Simulation summary

1. tetragonal SrHfO₃ (space group P4/mbm), -1.5% biaxial strain parallel to (110): GGA-PBE energy difference ΔE with respect to the unstrained lattice 7.452 meV per atom, average in-plane stress (tensile positive) -5.904 GPa